Calculations on a monovacancy neighboring an interstitial hydrogen atom in C (Fd-3m, no. 227) (charge -2, spin 1/2, about Cs symmetry, nucleus: C with 4 C at 1.53 to 1.55 Å, 2.43 Å from the atom with the most spin, mean of 4 alike) with r2SCAN on HSE06 geometries yield a net unpaired spin inside the atomic Voronoi polyhedron of 0.021 electrons.
With PBEsol on HSE06 geometries, we obtain for an aluminum substitutional on silicon neighboring an interstitial hydrogen atom in low quartz (SiO2) (charge +1, spin 1/2, about C1 symmetry, nucleus: O with 1 Si at 1.61 Å and 1 Al at 1.69 Å, 2.65 Å from the atom with the most spin) (remark: HSE06, which gave the structure, may spread the hole too far) a Fermi contact hyperfine coupling a_iso of ¹⁷O of -6.09 MHz, an anisotropic ¹⁷O hyperfine coupling constant b (A∥ = a + 2b) of -31.2 MHz, a C_Q(¹⁷O) of 4.15 MHz and a net unpaired spin inside the atomic Voronoi polyhedron of 0.202 electrons.
Calculations on the elementary step Al(CH3)F2* + * → Al(CH3)F* + F* on W(110) with r2SCAN+rVV10//rev-vdW-DF2 (remark: the same calculation in rev-vdW-DF2 missed its lab check) yield a forward activation barrier from the adsorbed reactant of 0.70 eV and an E_TS − E(gas-phase reactant) of -1.55 eV.
Calculations on an O atom (bonded to 3 In at 2.07 to 2.21 Å) in amorphous InGaZnO4 (defect-free, quenched sample 6) with HSE06 on r2SCAN geometries (remark: such values missed their lab check; a learned potential made the glass) yield a C_Q (e²qQ/h) of ¹⁷O of 4.55 MHz.
With HSE06 (partly with r2SCAN force constants) + T-matrix and Boltzmann transport, we obtain for an oxygen substitutional on antimony in AlSb (F-43m, no. 216) (charge -1, O relaxed off the site, no free-carrier scattering, 1e20 defects/cm³) (remark: the same calculation in r2SCAN missed its lab check on dopants that give free carriers; the defect's scattering is probably a little low) a lattice thermal conductivity reduction at 300 K of 82 % and an excess thermal resistivity at 300 K of 68 m K/kW.
Calculations on gaseous WBr4S in the saturated vapor over solid W2Br8S2 (molecular crystal, space group P21/c, 2 formula units per primitive cell) with PBE0-D4//rev-vdW-DF2 (remark: the same calculation in rev-vdW-DF2 missed its lab check on differences between like compounds; melting and decomposition are ignored; the crystal's vibrations may need more k-points) yield a mole fraction in the saturated vapor at a total pressure of 1 Torr of 1.
With GGA-PBEsol, we obtain for chemical (antisite) disorder in CuAl2 (I4/mcm, no. 140) (long-range order parameter 0.89, where 1 is ordered and 0 random) a typical Cu–Cu nearest-neighbor distance of 2.40 angstrom, a typical distance d(Cu–Al) to the closest Al atom of 2.52 angstrom and a typical Al–Al nearest-neighbor distance of 2.70 angstrom.
Calculations on an extra C atom in amorphous WSi2 (in one cell, at the highest saddle of the easiest endless path, with nearby atoms W 1.95, W 1.97, W 2.24, W 2.38 Å away, without zero-point energy) with PBEsol on rescaled r2SCAN geometries (remark: not checked against measurements; for H in metallic glasses such barriers are mostly above the measured ones; a learned potential made the glass) yield an activation energy of permeation (per atom, from diamond) of 2.37 eV and an activation energy of the diffusion coefficient of 1.66 eV.
With B2GP-PLYP-D3(BJ)//ωB97X-D3(BJ), we obtain for the gas-phase DEA channel Zr(SiCl3)Cl3 + e⁻ → Zr(SiCl3)Cl2⁻ (rearranged) + Cl (remark: not checked against measurements) a thermochemical onset at 0 K of 0.78 eV.
With transition-state theory with Eckart tunneling on ωB97M-V//ωB97X-D3(BJ), we obtain for the gas-phase oxidative addition IrCl(CO)2 + H2O → IrH(OH)Cl(CO)2 (remark: this method missed its lab check on rates; may be far slower at low pressure) a log10 k at 100 °C (high-pressure limit, k in cm³ molecule⁻¹ s⁻¹) of -18.8, a log10 k at 200 °C (high-pressure limit, k in cm³ molecule⁻¹ s⁻¹) of -17.8, a log10 k at 300 °C (high-pressure limit, k in cm³ molecule⁻¹ s⁻¹) of -17.1 and a log10 k at 400 °C (high-pressure limit, k in cm³ molecule⁻¹ s⁻¹) of -16.6.
Calculations on a regular near-interface Si–Si bond in SiO2/Si0.5Ge0.5(001) (Si0.5Ge0.5 pseudomorphic to Si) (1.6 Å into the Si0.5Ge0.5 from interface 1, at a site bonded to 1 Ge + 1 O + 2 Si) with HSE06 (remark: one site in one model; shallow levels aren't counted) yield a lowest-energy charge state over the entire Si0.5Ge0.5 bandgap of 0.00 e.
Calculations on the etch step (*Si)GeBr3 + HF(g) → *SiH + GeBr3F(g) (HF breaking the last Ge-Si back bond) on Si(111), with one H on each top Si atom (1.15 nm² cell) with rev-vdW-DF2//r2SCAN+rVV10 (remark: r2SCAN+rVV10 missed its lab check on barriers; a lower path may exist) yield an intrinsic barrier from the adsorbed state of 2.24 eV, an energy of the transition state relative to the isolated reactants of 2.00 eV and an activation energy of the reverse reaction, measured from the adsorbed products of 1.89 eV.
With ωB97X-D3(BJ), we obtain for gaseous W(CO)5 (name: pentacarbonyltungsten) an energy of zero-point vibrations of 1.132 eV.
With RPBE, we obtain for the (0001)-oriented NbSi2–O–NbSi2 sandwich with C40-structure leads and 3.3 interlayer atoms per nm² (listed from the bottom up, close-packed rows parallel) (remark: the same calculation in r2SCAN missed its lab check; an idealized interface; the parted faces rebuild; a lower structure may exist) a W_sep at the weakest cut of 2.45 J/m2.
Calculations on a free-standing (101) film of 8 cation layers cut from polar orthorhombic (Pca21) Hf0.5Zr0.5O2 (polar axis c, Hf and Zr in alternate planes, with 1 × (O replaced by N on the positive face and H⁺ added on the negative face) per 37 Å² cell) with PBEsol on r2SCAN+rVV10 geometries (remark: not checked against measurements; sensitive to the arrangement of H) yield an E_vac(P+ face) − E_vac(P− face) of 0.33 eV.
With HSE06 on r2SCAN geometries, we obtain for an In atom (neighbours O at 2.10, 2.10, 2.11, 2.16 and 2.28 Å; nearest metal Zn at 2.91 Å; 2.39 Å from the defect) at an O vacancy (charge +1; the missing O was bonded to 1 In, 2 Ga and 1 Zn; nearest metals Ga at 1.8 Å, In at 2.4 Å, Ga at 2.4 Å, Zn at 2.4 Å and Ga at 3.5 Å) in a-InGaZnO (In:Ga:Zn = 1:2:1) (remark: a learned potential made the glass; this form is never the stable one in HSE06) a s-channel spin population in the atom's projector augmented-wave sphere of 0.005 electrons, a p-orbital spin population in the atom's PAW sphere of 0.004 electrons and a l = 2 spin population in the atom's PAW augmentation sphere of 0.004 electrons.